Calculated properties

hexagonal GaN(11$\bar{2}$0) grown on TiO$_{2}$(101) (I4$_{1}$/amd), fit 2 | r²SCAN+rVV10 | work of separation 0.875 J/m² | shortest distance across 1.92 Å | interface dipole 0.187 eV
ordered ZnTe$_{0.25}$S$_{0.75}$ (space group I$\bar{4}$2m) | DD-r²SCANH with spin-orbit coupling | excess of the least direct gap over the band gap by DD-r2SCANH 0.00 eV
t-HfO$_{2}$(101) grown on t-ZrO$_{2}$(101) | r²SCAN+rVV10 | work of separation 3.09 J/m² | shortest distance across 2.06 Å | interface dipole 0.108 eV
cubic BaZrO$_{3}$(100) grown on cubic GaAs(100), fit 2 | r²SCAN+rVV10 | work of separation 1.23 J/m² | shortest distance across 1.89 Å | interface dipole -0.953 eV